Computed values

Formula & Space group & System & Functional & Remark & Result \\
\hline
MgCd$_4$O$_5$ & P$\bar{6}$m2, hexagonal & (0001) slab & r2SCAN & - & surface energy σ 0.59 J/m² \\
CuIn$_3$Sb$_2$Te$_2$ & P$\bar{4}$m2, tetragonal & (114) slab & r2SCAN & - & surface energy σ 0.38 J/m² \\
In$_3$Te$_2$ & R$\bar{3}$m, rhombohedral & (0001) slab & r2SCAN & - & surface energy σ 0.04 J/m² \\
Ba3SnN & P21/c & temperature: 300 & HSE06 & k-mesh untested & BTE-calculated κ$_{latt}$ in the direction of easiest heat flow at 300 K (DFT-HSE06) 1.02 W m-1 K-1; isotopically pure mean κ$_L$ at 300 K (HSE06, BTE) 0.83 W m-1 K-1; κ$_{ph}$(300 K) along a from HSE06 Boltzmann transport calculations 0.74 W m-1 K-1; phononic thermal conductivity κ$_{ph}$ parallel to the crystallographic b axis at 300 K from the BTE at the HSE06 level 0.77 W m-1 K-1; κ$_L$ along c at 300 K (HSE06, phonon BTE) 0.97 W m-1 K-1 \\
PZT 60/40 (Pb$_5$Zr$_3$Ti$_2$O$_{15}$) & Cm, monoclinic & - & HSE06 & - & computed direct band gap 3.86 eV \\
Sc6GeS3 & C2/m & - & anisotropic Eliashberg theory in r2SCAN & - & T$_c$ (anisotropic Eliashberg, r2SCAN) 0.0 K \\
CuAu-ordered InAlAs$_2$ & - & - & HSE06+D3 & - & cell volume per atom 24.5 A^3/atom \\
L10 NiCu & - & - & Meep, on r2SCAN & - & wire-grid PER at 248 nm 22.5 dB; transmission of the wire grid at 248 nm 44 % \\
Pb2SeI2 & R-3m & - & HSE06+D3 & - & net magnetization 0.00 μ_B/atom \\
SrWN$_3$ & C2/m, monoclinic & - & r2SCAN & - & net magnetization 0.00 μ_B/atom \\
Fe$_5$Ga$_2$Si & C2/m, monoclinic & (10$\bar{2}$) slab & r2SCAN & - & surface energy σ 1.70 J/m² \\
YCu$_2$Sb$_2$ & Cmcm, orthorhombic & - & r2SCAN+rVV10 & - & computed E$_g$ 0.00 eV \\
Mg$_4$TeSe$_2$S & R$\bar{3}$m, rhombohedral & - & r2SCAN+rVV10 & - & bulk modulus B$_0$ 66 GPa \\
InAl2P3 & Cc & - & HSE06 & - & cell volume per atom 22.1 A^3/atom \\
MgZr$_2$Ga$_2$ & P4/mbm, tetragonal & (201) slab & r2SCAN & - & work function Φ 4.23 eV \\
mercury(II) hydroxide fluoride (Hg(OH)F) & P2$_1$2$_1$2$_1$, orthorhombic & - & strained cells' stresses (r2SCAN+rVV10) & - & input longitudinal modulus for the AMSET calculation 65 GPa \\